BeCu2GeS4 in I-42m, No. 121 by PBEsol+D3 -> reciprocal of the direction-averaged inverse hole effective mass 0.296 m₀
RbInS2 in R-3m, No. 166 by r2SCAN -> reciprocal of the direction-averaged inverse hole effective mass 0.715 m₀
LiRuF6 in P312, No. 149 by LDA (remark: doubtful) -> reciprocal of the direction-averaged inverse hole effective mass 5.005 m₀
Rb2CAs2 in C2/m, No. 12 by optB86b-vdW (remark: doubtful) -> reciprocal of the direction-averaged inverse hole effective mass 1.069 m₀
Ag2ZnSiSeS3 in P1, No. 1 by HSE06 (remark: doubtful) -> reciprocal of the direction-averaged inverse hole effective mass 0.884 m₀
BaY2O4 in Fd-3m by PBEsol -> reciprocal of the direction-averaged inverse hole effective mass 1.380 m₀, shear modulus (VRH average) 34.02 GPa, polycrystalline Young's modulus (Hill) 92.72 GPa, C11 139.9 GPa, C12 99.09 GPa, C44 47.88 GPa; vs experimental value: BaY2O4 (orthorhombic, Pnma): Young's modulus = 108 GPa
LiTlTiF6 in P312, No. 149 by LDA -> reciprocal of the direction-averaged inverse hole effective mass 1.154 m₀
CaAlGaTe4 in Ama2, No. 40 by TASK -> reciprocal of the direction-averaged inverse hole effective mass 0.498 m₀
ZrGe5N8 in R-3m by r2SCAN -> reciprocal of the direction-averaged inverse hole effective mass 0.450 m₀
MgSc2HfO6 in R3, No. 146 by r²SCAN+rVV10 (remark: doubtful) -> reciprocal of the direction-averaged inverse hole effective mass 1.404 m₀
MgThBr6 in C2/m by rVV10 -> reciprocal of the direction-averaged inverse hole effective mass 1.501 m₀, shear modulus (VRH average) 10.92 GPa, polycrystalline Young's modulus (Hill) 27.83 GPa, Poisson's ratio ν_H in the Hill approximation 0.274
InGaAl3Sb5 in Imm2, No. 44 by PBEsol -> reciprocal of the direction-averaged inverse hole effective mass 0.109 m₀, shear modulus (VRH average) 27.41 GPa, polycrystalline Young's modulus (Hill) 69.73 GPa, Poisson's ratio ν_H in the Hill approximation 0.272, estimated Vickers hardness (empirical correlation) 4.139 GPa
Zn2SiGePAs3 in P1, No. 1 by PBEsol+SOC -> reciprocal of the direction-averaged inverse hole effective mass 0.143 m₀
Ba2OsBiO6 in R-3 by r²SCAN+SOC (remark: not the ground state; doubtful) -> reciprocal of the direction-averaged inverse hole effective mass 2.082 m₀
Cu2TeF6 in R-3 by r²SCAN+D3(BJ) (remark: doubtful) -> reciprocal of the direction-averaged inverse hole effective mass 7.771 m₀
SnB2TiSe6 in R-3, No. 148 by PBEsol (remark: doubtful: the gap is so narrow that the bands may be inverted) -> reciprocal of the direction-averaged inverse hole effective mass 0.315 m₀